DFT results

C12H13N3O4 (Cc) by r2SCAN+rVV10 → electrons per atom (filled shells, C 2p) 2.8, band centre from the valence band top (filled shells, C 2p) -5.12 eV, electrons per atom (filled shells, H 1s) 0.6, band centre from the valence band top (filled shells, H 1s) -6.36 eV, electrons per atom (filled shells, O 2p) 4.5, band centre from the valence band top (filled shells, O 2p) -4.12 eV
Ba2InRhO6 (Fm-3m) by r2SCAN → electrons per atom (filled shells, Ba 5p) 5.9, band centre from the Fermi level (filled shells, Ba 5p) -11.21 eV, electrons per atom (filled shells, In 5s) 0.5, band centre from the Fermi level (filled shells, In 5s) -6.73 eV, electrons per atom (filled shells, In 5p) 0.7, band centre from the Fermi level (filled shells, In 5p) -4.66 eV
BaY2Se3 (P-3m1) by r2SCAN+rVV10 → electrons per atom (filled shells, Ba 5p) 6.0, band centre from the Fermi level (filled shells, Ba 5p) -14.56 eV, electrons per atom (filled shells, Y 4d) 2.1, electrons per atom (filled shells, Se 4p) 4.8, band centre from the Fermi level (filled shells, Se 4p) -4.70 eV
MoPd12Ga3 (P4/mmm) by r2SCAN → electrons per atom (filled shells, Ga 4p) 1.9, band centre from the Fermi level (filled shells, Ga 4p) -3.81 eV
K3TaPo3Se (R3m) by r2SCAN+rVV10 → electrons per atom (filled shells, K 3p) 6.0, band centre from the valence band top (filled shells, K 3p) -14.23 eV, electrons per atom (filled shells, Ta 5d) 3.7, band centre from the valence band top (filled shells, Ta 5d) -2.29 eV, electrons per atom (filled shells, Po 6p) 4.7, band centre from the valence band top (filled shells, Po 6p) -1.65 eV
BaLaInO4 (P2_1/c) by r2SCAN → electrons per atom (filled shells, Ba 5p) 5.9, band centre from the valence band top (filled shells, Ba 5p) -10.86 eV, electrons per atom (filled shells, La 5d) 1.2, band centre from the valence band top (filled shells, La 5d) -2.04 eV, electrons per atom (filled shells, La 4f) 0.2, band centre from the valence band top (filled shells, La 4f) -1.23 eV
CrMnAlC (P-3m1) by r2SCAN → electrons per atom (filled shells, C 2p) 3.2, band centre from the Fermi level (filled shells, C 2p) -5.35 eV
Ba8PtGa2 (C2/m) by r2SCAN → electrons per atom (filled shells, Ga 4p) 3.5, band centre from the Fermi level (filled shells, Ga 4p) -0.73 eV